1. 2H delafossite CuAlO2: DD-r2SCANH with spin-orbit coupling excess of the least direct gap over the band gap by DD-r2SCANH 0.44 eV
2. In2GeSe (I-42d): DD-r2SCANH with spin-orbit coupling excess of the least direct gap over the band gap by DD-r2SCANH 0.00 eV
3. LiGa3As2Te2 (P-4m2, tetragonal): DD-r2SCANH with spin-orbit coupling excess of the least direct gap over the band gap by DD-r2SCANH 0.01 eV
4. ordered K0.5Na0.5S (P63/mmc, hexagonal): DD-r2SCANH excess of the least direct gap over the band gap by DD-r2SCANH 0.00 eV
5. olivine LiScGeO4: DD-r2SCANH with spin-orbit coupling excess of the least direct gap over the band gap by DD-r2SCANH 0.00 eV
6. ordered CuIn0.5Ga0.5S2 (I-4, tetragonal): DD-r2SCANH with spin-orbit coupling excess of the least direct gap over the band gap by DD-r2SCANH 0.00 eV
7. alpha-Zn2V2O7: DD-r2SCANH with spin-orbit coupling excess of the least direct gap over the band gap by DD-r2SCANH 0.11 eV
8. Hf3SnO8 (P1): DD-r2SCANH with spin-orbit coupling excess of the least direct gap over the band gap by DD-r2SCANH 0.03 eV
9. Zr7TiMo4O16(PO4)8 (P1): DD-r2SCANH with spin-orbit coupling excess of the least direct gap over the band gap by DD-r2SCANH 0.02 eV
10. YSb3Se6 (P21/m): DD-r2SCANH with spin-orbit coupling excess of the least direct gap over the band gap by DD-r2SCANH 0.00 eV
11. ordered Zr0.5Ti0.5O2 (P21212, orthorhombic): DD-r2SCANH with spin-orbit coupling excess of the least direct gap over the band gap by DD-r2SCANH 0.00 eV
12. ZnHfN2 (P3m1): DD-r2SCANH with spin-orbit coupling excess of the least direct gap over the band gap by DD-r2SCANH 0.37 eV
13. BaGeTeO6 (P312): DD-r2SCANH with spin-orbit coupling excess of the least direct gap over the band gap by DD-r2SCANH 0.15 eV
14. InTa3O9 (C2/c): DD-r2SCANH with spin-orbit coupling excess of the least direct gap over the band gap by DD-r2SCANH 0.00 eV
15. Sc2In4O9 (P-3c1, trigonal): DD-r2SCANH with spin-orbit coupling excess of the least direct gap over the band gap by DD-r2SCANH 0.12 eV
16. Cd3Zn2TeS4 (Imm2): DD-r2SCANH with spin-orbit coupling excess of the least direct gap over the band gap by DD-r2SCANH 0.00 eV
17. CuInSnS4 (P4322, tetragonal): DD-r2SCANH with spin-orbit coupling excess of the least direct gap over the band gap by DD-r2SCANH 0.14 eV
18. Mg2HgSe3 (I-4m2, tetragonal): DD-r2SCANH with spin-orbit coupling excess of the least direct gap over the band gap by DD-r2SCANH 0.00 eV
19. YCuTeS (P21/c, monoclinic): DD-r2SCANH with spin-orbit coupling excess of the least direct gap over the band gap by DD-r2SCANH 0.00 eV
20. orthorhombic CaTiO3 (Pnma): DD-r2SCANH excess of the least direct gap over the band gap by DD-r2SCANH 0.00 eV
21. ilmenite CdTiO3 (R-3, rhombohedral): DD-r2SCANH with spin-orbit coupling excess of the least direct gap over the band gap by DD-r2SCANH 0.10 eV
22. paulmooreite (Pb2As2O5): DD-r2SCANH with spin-orbit coupling excess of the least direct gap over the band gap by DD-r2SCANH 0.06 eV
23. BaIn2P2 (P21/m): DD-r2SCANH with spin-orbit coupling excess of the least direct gap over the band gap by DD-r2SCANH 0.02 eV
24. TaRhSn (F-43m, cubic): DD-r2SCANH with spin-orbit coupling excess of the least direct gap over the band gap by DD-r2SCANH 0.34 eV
25. AgCd2GaTe4 (I-42m, tetragonal): DD-r2SCANH with spin-orbit coupling excess of the least direct gap over the band gap by DD-r2SCANH 0.00 eV
26. I-Cu2MoS4 (I-42m): DD-r2SCANH with spin-orbit coupling excess of the least direct gap over the band gap by DD-r2SCANH 0.36 eV
27. Ti3W2O12 (Pbcn, orthorhombic): DD-r2SCANH with spin-orbit coupling excess of the least direct gap over the band gap by DD-r2SCANH 0.11 eV
28. Cu2CdSiTe2S2 (C2, monoclinic): DD-r2SCANH with spin-orbit coupling excess of the least direct gap over the band gap by DD-r2SCANH 0.00 eV
29. ZnGeAsP (Cc, monoclinic): DD-r2SCANH with spin-orbit coupling excess of the least direct gap over the band gap by DD-r2SCANH 0.09 eV
30. cotunnite HfO2 (Pnma): DD-r2SCANH with spin-orbit coupling excess of the least direct gap over the band gap by DD-r2SCANH 0.00 eV
31. SrCa4O5 (C2/m): DD-r2SCANH with spin-orbit coupling excess of the least direct gap over the band gap by DD-r2SCANH 0.32 eV
32. Cs2TeSe2 (Cmc21): DD-r2SCANH with spin-orbit coupling excess of the least direct gap over the band gap by DD-r2SCANH 0.04 eV